DFT results

In experiments on CuI (F-43m), the cohesive energy is 124.6 kcal/mol (298 K). With AFQMC on cohesion (with the RPA's size correction), we obtain for gamma-CuI (F-43m) a cohesive energy from auxiliary-field quantum Monte Carlo of 2.85 eV/atom and a ratio of the correlation contribution to the total cohesive energy of 51 %.
With AFQMC on cohesion (with the RPA's size correction), we obtain for Br1 In1 (P4mm, tetragonal) a cohesive energy from auxiliary-field quantum Monte Carlo of 2.75 eV/atom and a ratio of the correlation contribution to the total cohesive energy of 45 %.
With AFQMC on cohesion (with the RPA's size correction), we obtain for Be11 C4 N2 (C2/m, monoclinic) a cohesive energy from auxiliary-field quantum Monte Carlo of 5.10 eV/atom and a ratio of the correlation contribution to the total cohesive energy of 26 %.
Calculations on Br6 Cs1 Sb1 (R-3, rhombohedral) with AFQMC on cohesion (with the RPA's size correction) yield a cohesive energy from auxiliary-field quantum Monte Carlo of 2.41 eV/atom and a ratio of the correlation contribution to the total cohesive energy of 51 %.
Calculations on Ge1 O6 Pb1 Te1 (P312, trigonal) with AFQMC on cohesion (with the RPA's size correction) yield a cohesive energy from auxiliary-field quantum Monte Carlo of 4.37 eV/atom and a ratio of the correlation contribution to the total cohesive energy of 55 %.
Calculations on Ca1 N2 Si1 (I-42d, tetragonal) with AFQMC on cohesion (with the RPA's size correction) yield a cohesive energy from auxiliary-field quantum Monte Carlo of 5.46 eV/atom and a ratio of the correlation contribution to the total cohesive energy of 39 %.
With AFQMC on cohesion (with the RPA's size correction), we obtain for As2 Zn1 (I4$_1$22, tetragonal) a cohesive energy from auxiliary-field quantum Monte Carlo of 2.51 eV/atom and a ratio of the correlation contribution to the total cohesive energy of 70 %.
With AFQMC on cohesion (with the RPA's size correction), we obtain for B2 Li1 N1 O2 (I-4m2, tetragonal) a cohesive energy from auxiliary-field quantum Monte Carlo of 6.07 eV/atom and a ratio of the correlation contribution to the total cohesive energy of 30 %.
Calculations on Ba1 H4 Zn1 (F-43m, cubic) with AFQMC on cohesion (with the RPA's size correction) yield a cohesive energy from auxiliary-field quantum Monte Carlo of 2.42 eV/atom and a ratio of the correlation contribution to the total cohesive energy of 31 %.
In experiments on CsH (Fm-3m), the cohesive energy is 82 kcal/mol (atomization energy per formula unit). Calculations on rock-salt CsH (Fm-3m) with AFQMC on cohesion (with the RPA's size correction) yield a cohesive energy from auxiliary-field quantum Monte Carlo of 1.84 eV/atom and a ratio of the correlation contribution to the total cohesive energy of 37 %.
With AFQMC on cohesion (with the RPA's size correction), we obtain for SrSnN2 (I-42d) a cohesive energy from auxiliary-field quantum Monte Carlo of 4.19 eV/atom and a ratio of the correlation contribution to the total cohesive energy of 55 %.
With AFQMC on cohesion (with the RPA's size correction), we obtain for Cu1 N2 P1 (I-42d, tetragonal) a cohesive energy from auxiliary-field quantum Monte Carlo of 4.49 eV/atom and a ratio of the correlation contribution to the total cohesive energy of 54 %.
When AgCl (Fm-3m) is measured, the cohesive energy is 533.3 kJ/mol (298 K). Calculations on rocksalt AgCl (Fm-3m, cubic) with AFQMC on cohesion (with the RPA's size correction) yield a cohesive energy from auxiliary-field quantum Monte Carlo of 2.79 eV/atom and a ratio of the correlation contribution to the total cohesive energy of 39 %.
As measured, CsBr (Pm-3m) has a cohesive energy of 591 kJ/mol (heats of formation). Calculations on B2 CsBr with AFQMC on cohesion (with the RPA's size correction) yield a cohesive energy from auxiliary-field quantum Monte Carlo of 3.14 eV/atom and a ratio of the correlation contribution to the total cohesive energy of 28 %.
With AFQMC on cohesion (with the RPA's size correction), we obtain for Li2PO2N (Cmc21) a cohesive energy from auxiliary-field quantum Monte Carlo of 4.93 eV/atom and a ratio of the correlation contribution to the total cohesive energy of 37 %.
Calculations on CuBeAs (F-43m) with AFQMC on cohesion (with the RPA's size correction) yield a cohesive energy from auxiliary-field quantum Monte Carlo of 3.36 eV/atom and a ratio of the correlation contribution to the total cohesive energy of 54 %.